Within collision theory for hard spheres 5 Å across, the insertion Pt(CH₃)₂(CO)₂(g) + SiH₂(g) → Pt(SiH₂CH₃)(CH₃)(CO)₂(g) (remark: not checked against measurements; no saddle was found, and the real rate may be far lower; may be far slower at low pressure) is found to have a log10 of an upper bound on the high-pressure-limit rate coefficient in cm³ molecule⁻¹ s⁻¹ at 100 °C of -9.4, a log10 of an upper bound on the high-pressure-limit rate coefficient in cm³ molecule⁻¹ s⁻¹ at 200 °C of -9.3, a log10 of an upper bound on the high-pressure-limit rate coefficient in cm³ molecule⁻¹ s⁻¹ at 300 °C of -9.3 and a log10 of an upper bound on the high-pressure-limit rate coefficient in cm³ molecule⁻¹ s⁻¹ at 400 °C of -9.2.
Within GGA-PBEsol, H-doped Cu Σ5 (210)[001] symmetric tilt grain boundary (fcc) (area per solute atom of 0.86 nm²) (remark: only its sign in r2SCAN was checked against measurements) is found to have a Rice-Wang strengthening energy per solute atom (positive = strengthening, negative = embrittling), solute in its most stable site on either fracture surface of -0.37 eV.